Computed values

According to r2SCAN, bismuth palladium oxide (Bi<sub>3</sub>Pd<sub>3</sub>O<sub>11</sub>) (space group Pn-3) has a crystal density of 9.16 g/cm^3, an energy above the lowest-energy combination of other phases of -38 meV per atom, a cohesive energy E<sub>c</sub> of 3.85 eV/atom and a density of states at the Fermi energy of 0.16 per eV per atom.
According to r²SCAN+rVV10, the (110) surface of Li3TlCd6In2Te4Se8 (space group P-4) has a surface energy σ of 0.46 J m-2.
According to r2SCAN, yttrium uranium oxide (YUO<sub>4</sub>) (space group Fddd) has an E<sub>f</sub> of -3.79 eV/atom.
At the r²SCAN+rVV10, against HSE06's band edges level, Zn on In's site in InOBr (space group Pmmn) shows an acceptor level above the VBM of 1.36 eV and a depth of the deepest CTL from the closest band edge of 1.36 eV.
According to r2SCAN, NaTa<sub>4</sub>Ni<sub>20</sub>Cu<sub>4</sub>Te<sub>4</sub> (space group P4/mmm) has a net magnetization of 0.00 μB per atom.
At the r2SCAN level, Hf<sub>5</sub>Ge<sub>2</sub>Si<sub>3</sub>O<sub>20</sub> (space group I-4) shows a crystal density of 8.01 g/cm^3, an energy above the lowest-energy combination of other phases of 47 meV per atom and a cohesive energy E<sub>c</sub> of 6.83 eV/atom.
According to r2SCAN, the (010) facet of vanadium rhodium boride (V<sub>3</sub>Rh<sub>2</sub>B<sub>4</sub>) (space group Immm) has a work function Φ of 4.63 eV.
At the r2SCAN level, strontium germanide (SrGe) (space group P2<sub>1</sub>2<sub>1</sub>2<sub>1</sub>) shows an E<sub>f</sub> of -0.65 eV/atom.